First-principles data

crystal; space group; theory; result; experiment
NiCaSi2O6; C2/c, monoclinic; r2SCAN+U; "density 3.81 g/cm³; energy above competing phases -15 meV/atom"; -
InCo8Mg3B8; P-1, triclinic; r2SCAN meta-GGA; "density 6.06 g/cm³; energy above competing phases 79 meV/atom; cohesive energy 4.92 eV/atom; states at Fermi level 0.28 per eV per atom"; -
monoclinic CaC2-II; -; r2SCAN meta-GGA; "density 2.21 g/cm³; energy above competing phases 90 meV/atom; cohesive energy 5.91 eV/atom"; density 2.17 g/cm³ (II, X-ray density)
Ra6Mg19Al4; F-43m; r2SCAN meta-GGA; "density 3.73 g/cm³; cohesive energy 1.97 eV/atom"; -
Sc15FeO24; R-3, rhombohedral; r2SCAN meta-GGA; "density 3.92 g/cm³; energy above competing phases 10 meV/atom; cohesive energy 7.04 eV/atom"; -
OsSrBaLiO6; F-43m, cubic; r2SCAN meta-GGA; "density 6.79 g/cm³; energy above competing phases 12 meV/atom; cohesive energy 5.27 eV/atom"; -
V13O31; P-6; r2SCAN+D4; "density 3.13 g/cm³; energy above competing phases 61 meV/atom; states at Fermi level 0.20 per eV per atom"; -
K2ZnSe2; Ibam; r2SCAN+rVV10; "density 3.49 g/cm³; energy above competing phases -46 meV/atom; cohesive energy 3.01 eV/atom"; -